First-principles data

HSE12s gives a neutral hafnium antisite on the chromium site in Cr$_{2}$Hf$_{4}$CN$_{5}$ in P-3m1 (supercell of 48 atoms) a net spin moment of the cell of 19.96 μB and a largest spin moment on one atom of 2.800 μB.

r²SCAN gives a neutral vacancy on the phosphorus sublattice (next to 4 In) in GaIn$_{3}$P$_{3}$As in P3m1 (supercell of 32 atoms) (remark: doubtful: the moment doesn't fit the electron count, so bands are partly filled on this k-mesh) a net spin moment of the cell of 0.668 μB and a largest spin moment on one atom of 0.062 μB.

r²SCAN gives beryllium-site arsenic in BeO in P4$_{2}$/mnm (1 in every 16 substituted) a net spin moment of the cell of 0.999 μB and a largest spin moment on one atom of 0.414 μB.

HISS predicts that a neutral selenium antisite on the germanium site in stannite MnCu$_{2}$GeSe$_{4}$ (supercell of 32 atoms) has a net spin moment of the cell of 20 μB and a largest spin moment on one atom of 4.551 μB.

r²SCAN gives oxygen-site arsenic (3-fold site) in WBa$_{3}$O$_{6}$ in C2/m (1 in every 24 substituted) a net spin moment of the cell of 1 μB and a largest spin moment on one atom of 0.509 μB.

mBEEF predicts that chromium-site scandium in NbCrBa$_{2}$O$_{6}$ in Fm-3m (1 in every 4 substituted) (remark: not the ground state) has a net spin moment of the cell of 9 μB and a largest spin moment on one atom of 2.849 μB.

r²SCAN+SOC predicts that nickel-site platinum in AlNiS$_{2}$ in I-42d (x_Pt = 25%) has a net spin moment of the cell of 3.963 μB and a largest orbital moment on one atom, in size of 0.103 μB.

optB86b-vdW gives nitrogen-site fluorine (site 4 of 8) in ZnN$_{6}$ in C2 (x_F = 8.33%) a net spin moment of the cell of 2 μB and a largest spin moment on one atom of 0.636 μB.

GGA-PBEsol predicts that selenium-site phosphorus (site 2 of 3) in In$_{4}$S$_{3}$Se$_{3}$ in Cm (1 in every 9 substituted) (remark: doubtful: the moment doesn't fit the electron count, so bands are partly filled on this k-mesh) has a net spin moment of the cell of 0.543 μB and a largest spin moment on one atom of 0.099 μB.

r²SCAN+rVV10 gives Bi substituting for Sb in MnSb2O6 in P-31m (16.7% Bi) a net spin moment of the cell of 15 μB and a largest spin moment on one atom of 4.422 μB.

MN15-L gives manganese-site bismuth in MnK$_{2}$H$_{6}$ in Fm-3m (1 in every 4 substituted) (remark: doubtful: the run may have ended in a false, metastable or unconverged electronic or spin state) a net spin moment of the cell of 8.074 μB.

r²SCAN predicts that niobium-site barium in cubic pyrochlore Nb$_{2}$Ca$_{2}$O$_{7}$ (1 in every 8 substituted) has a net spin moment of the cell of 3 μB and a largest spin moment on one atom of 0.528 μB.

GGA-PBEsol predicts that lead-site gallium in Pb$_{2}$RbBr$_{5}$ in Fmmm (1 in every 8 substituted) has a net spin moment of the cell of 1 μB and a largest spin moment on one atom of 0.305 μB.

r²SCAN+rVV10 gives Au substituting for Ga (2-fold site) in FeGa3 in P42/mnm (4.17% Au) (remark: doubtful) a net spin moment of the cell of 1.999 μB and a largest spin moment on one atom of 1.395 μB.

r²SCAN+D4 predicts that zinc-site silver (site 3 of 4) in Zn$_{4}$BeS$_{3}$Te$_{2}$ in R3m (x_Ag = 25%) (remark: doubtful) has a net spin moment of the cell of 0.347 μB and a largest spin moment on one atom of 0.179 μB.

BEEF-vdW gives oxygen-site arsenic in NiO in R-3m (1 in every 14 substituted) (remark: doubtful) a net spin moment of the cell of 0.070 μB and a largest spin moment on one atom of 1.338 μB.